Computed values

We ran PET-OMat-S (machine-learned potential) on Ni8In2Se [P4/mmm] and found that its bulk modulus B is 148 GPa.

When MoHgNSb [P3m1] is calculated with MACE-MPA-0 (machine-learned potential), the bulk modulus B is 40 GPa.

We ran PET-OMAD-S+D3(BJ) (machine-learned potential) on Al₄Te₂SeS [Cm] and found that its bulk modulus B is 34 GPa.

We ran SevenNet-0 (machine-learned potential) on K2BaGeO4 [I-4] and found that its bulk modulus B is 41 GPa.

When intermetallic LiPd₂Sn [Fm3̄m] is calculated with PBEsol, the bulk modulus B is 125 GPa.

In experiments on TiO2 (I41/amd), the bulk modulus is 190 GPa (anatase, 298 K, isothermal). We ran PBEsol on anatase TiO2 [I41/amd] and found that its bulk modulus B is 190 GPa.

When ScTaC2 [Fd-3m] is calculated with PET-OMAD-S (machine-learned potential), the bulk modulus B is 225 GPa.

We ran PET-OMat-S (machine-learned potential) on In6Al2N7Sb [Cm] and found that its bulk modulus B is 97 GPa.

We ran PBE+D3(BJ) on IrS2 [P-3m1] and found that its bulk modulus B is 80 GPa.

We ran SevenNet-0 (machine-learned potential) on the titanium vanadium oxide TiVO₄ [C2/c] and found that its bulk modulus B is 180 GPa.

We ran PET-OMat-S (machine-learned potential) on the thallium aluminum phosphide TlAl₂P₃ [I4̄m2] and found that its bulk modulus B is 69 GPa.

When cupric oxide [P4₂/mmc] is calculated with PBE, the bulk modulus B is 141 GPa.